DFT results

Calculations on AgCuS₂SiTe₂Zn (C2) with N12 yield a mixing energy relative to Cu₂ZnSiS₂Te₂ and Ag₂ZnSiS₂Te₂ in the Fmm2 structure of 4.179 meV per atom.